Within r2SCAN, LuIrBe4 (F-43m) is found to have a net spin moment of 0.00 μB per atom.
Within r2SCAN+U, AuHfTiO5 (P21/c) is found to have a formation energy from the elements of -2.69 eV/atom.
Within r2SCAN, MoCo (P4/mmm) is found to have a net spin moment of 0.00 μB per atom.
Ca2HfH8 (P-3m1) was studied in r2SCAN, where its density equals 4.53 g/cc, its E_hull (compound itself excluded from the hull) equals 147 meV/atom, its cohesive energy Ec equals 3.07 eV/atom and its Fermi-level density of states equals 0.03 per eV per atom.
Zr2TiO6 (P2_1/c) was studied in r2SCAN, where its density equals 5.27 g/cc, its E_hull (compound itself excluded from the hull) equals 20 meV/atom and its cohesive energy Ec equals 7.26 eV/atom.
Hf2Mo2N (Pmmm) was studied in r2SCAN, where its density equals 12.15 g/cc, its E_hull (compound itself excluded from the hull) equals 66 meV/atom, its cohesive energy Ec equals 6.56 eV/atom and its Fermi-level density of states equals 0.47 per eV per atom.
CaY2S4 (I-4m2) was studied in r2SCAN+rVV10, where its net spin moment equals 0.00 μB per atom.
Within r2SCAN, NaBaBO3 (C2/m) is found to have a net spin moment of 0.00 μB per atom.
Within r2SCAN, Hf2TiNbAl2 (P-4m2) is found to have a density of 8.11 g/cc, an E_hull (compound itself excluded from the hull) of 102 meV/atom, a cohesive energy Ec of 5.43 eV/atom and a Fermi-level density of states of 0.88 per eV per atom.
In12P10S3 (Cmc21) was studied in r2SCAN+rVV10, where its mean atomic volume equals 25.9 Å3/atom.
Ba3SrHf2Re2O12 (Pn-3m) was studied in r2SCAN, where its compression modulus equals 183 GPa.
BaBe2(BO3)F3 (P6_3) was studied in r2SCAN+rVV10, where its rigidity modulus equals 47 GPa and its modulus of elasticity in tension equals 118 GPa.
Within HSEsol, CsSc(AsO4)F (Pna2_1) is found to have a formation energy from the elements of -2.62 eV/atom.
A (112)-oriented surface of Mn2Pd4As (P-4m2) was studied in r2SCAN, where its E_vac − EF equals 4.65 eV.
FeBSe3 (Pmma) (no spin) was studied in r2SCAN+rVV10, where its mean atomic volume equals 16.4 Å3/atom.
Within r2SCAN, Ba3GaTiN4 (Pnna) is found to have a density of 5.83 g/cc, an E_hull (compound itself excluded from the hull) of 111 meV/atom, a cohesive energy Ec of 4.61 eV/atom and a Fermi-level density of states of 0.26 per eV per atom.